First-principles data

Compound; System; Functional; Remark; Result
reaction Ru(PhEt)(chd)* → Ru(PhEt)* + chd* on Ru(10-15) precovered with 5.9 O per nm²; 1.69 nm² cell, PhEt: ethylbenzene, chd: 1,3-cyclohexadiene; harmonic transition-state theory on r2SCAN+rVV10//rev-vdW-DF2; "the same calculation in rev-vdW-DF2 missed its lab check on clean surfaces' barriers; a bond is so stretched that an adsorbate may be little more than its pieces; the layer rearranges into a higher form than its reference, and a lower one may exist; the barrier may be far too high, as the path may not begin at the reactant's lowest pose; the search may have missed a lower arrangement of the layer; only an estimate, as no saddle converged; may be too fast, as any rise to the separated fragments isn't counted"; "log10(kf/s⁻¹) at 200 °C 3.1; log10(kf/s⁻¹) at 300 °C 5.1; log10(kf/s⁻¹) at 400 °C 6.6"
a-InGaO (In:Ga = 1:5); "12 O atoms (those within 4 Å of the defect) at interstitial H (charge -1; as H on metal; nearest metals Ga at 1.7 Å, In at 1.8 Å, Ga at 2.3 Å, In at 2.8 Å and Ga at 3.6 Å)"; r²SCAN; "not checked against measurements; a learned potential made the glass; usually not the lowest form at this charge; without the cell's charged background, about 0.2 eV higher per unit of positive charge"; average initial-state O 1s BE shift vs. the same atoms in the defect-free cell -0.08 eV